1. GaF3(01-12) carrying one additional GaF3 formula unit, added Ga atom (originally bonded to 6 F) carrying 1 HCOO (the surface has 1 F fewer), surface area of 2.01 nm² per cell: r²SCAN+rVV10 (remark: a state may be metastable) q_Bader(Ga) 2.17 e, combined Bader charge of the ligands -0.61 e, Δz(Ga), outward positive 0.37 Å, shortest Ga–surface bond length 1.87 Å, number of remaining Ga–surface bonds 3
2. GaN(0001), with three F for every four top Ga atoms, top Ga atom (originally bonded to 3 N and 3 F) carrying 1 I (the surface has 1 F fewer), 1.40 nm² cell: r²SCAN+rVV10 (remark: the polar slab has an unscreened field) q_Bader(Ga) 1.60 e, Δz(Ga), outward positive -0.07 Å, shortest Ga–surface bond length 1.94 Å, number of remaining Ga–surface bonds 3
3. PbZrO3 (space group Pbam), Ga on Zr's site: DFT (r2SCAN) (remark: this charge state isn't settled) Bader charge on Ga for defect charge state q = +1 1.99 e, Bader charge on Ga for defect charge state q = -1 1.99 e